We ran ωB97M-V/SMD//B3LYP-D4 with no outer waters on aqueous [Cu(SO4)2(H2O)4]²⁻ (octahedral, doublet, ligand bound by 2 sulfuryl O; ligand, in any protonation state: sulfate) and found that its Wiberg bond order from Cu to the ligand's sulfuryl O is 0.22, its minimum Cu–water Wiberg bond order is 0.06 and its highest Wiberg bond index (WBI) between Cu and a coordinated water molecule is 0.17.